Simulation summary

Formula  Symmetry  Method  Calculated band gap Eg [eV]  expt.
BaKP₇  P2₁/m  HSE  2.34  -
ClINb  F4̄3m  r²SCAN  1.64  -
Cl₁₂Li₂PbZn₃  P3̄1m  r²SCAN  2.12  -
Ca₂H₅NaPd  I4/mcm  r²SCAN  1.77  -
AlC₃N₃  Fm3̄m  HSE  6.82  -
CeHf2O6  Pmmn  HSE  4.01  -
Ba₂BiInSe₅  Cmc2₁  HSE  1.79  optical gap 1.4 eV (powder, 298 K, diffuse reflectance)
BeS₂Zn  P3m1  HSE  4.20  -
Cs₂Pt₃Tl₅  P6/mmm  r²SCAN  0.00  -
Ruddlesden-Popper Ba2ZrO4  I4/mmm  r²SCAN  3.62  -
AsCd₂Cl₂  P2₁/c  r²SCAN  1.45  -
BiClMoO₄  C2/m  HSE06+D3  2.47  -
Br₆CaCuY  C2  r2SCAN+rVV10  2.79  -
As₂Nb₂RhTc  P4̄m2  r²SCAN  0.00  -
PdSeO4  C2/c  r²SCAN  1.67  -
HgICl  Pmmn  HSE  1.83  -